DFT results

* Cd4SnSiO8 (P2/m, monoclinic): DFT (PBE) (remark: doubtful: the result may have an error that comes from the set-up or the analysis) mean distance from the Cd site to its first shell of neighbours 2.330 Å
* Cd8S2Se5Te (Pm, monoclinic): rev-vdW-DF2 mean distance from the Cd site to its first shell of neighbours 2.789 Å
* Cd2SnGeO6 (R3, rhombohedral), at the lattice parameters of Zn2SnGeO6: DFT-LDA (remark: doubtful: the result may have an error that comes from the set-up or the analysis) mean distance from the Cd site to its first shell of neighbours 2.151 Å
* Cd3SSeTe (Cm, monoclinic): DFT (PBE) mean distance from the Cd site to its first shell of neighbours 2.972 Å